First-principles data

With r²SCAN, we obtain for orthorhombic Na3RhH4 [Cmcm, no. 63] a total magnetic moment per atom of 0.00 Bohr magnetons per atom.
With r²SCAN+rVV10, we obtain for orthorhombic BaCo2Se3 [Cmcm, no. 63] a total magnetic moment per atom of 0.00 Bohr magnetons per atom.
With r²SCAN, we obtain for trigonal MgAgAu [P3m1, no. 156] a total magnetic moment per atom of 0.00 Bohr magnetons per atom.
With PBE0, we obtain for tetragonal Cs2AlF5 [P4/mmm, no. 123] a total magnetic moment per atom of 0.00 Bohr magnetons per atom.